First-principles data

Compound & Space group & Method & Remark & Formation energy per atom [eV atom⁻¹] \\
\hline
Fr$_2$I$_6$KLu & #225 & PBEsol & - & -1.61 \\
CSc$_2$Sn & #166 & HSE06 & doubtful: it includes the strain energy of another functional's geometry & -0.81 \\
Tl2Ga2Se3Te & R3m & r2SCAN+D4 & doubtful: it includes the strain energy of another functional's geometry & -0.37 \\
NbMo7 & P4/mmm & HSE06 & - & -0.05 \\
Pb$_7$Si & #160 & LDA & - & 0.28 \\
HMgN & #40 & PBEsol & - & -0.70 \\
Ga$_3$Ir$_2$Ti$_3$ & #189 & vdW-DF2 & doubtful: it includes the strain energy of another functional's geometry & -0.48 \\
Y3Ru2Zn & P4/mmm & PBEsol & - & -0.32 \\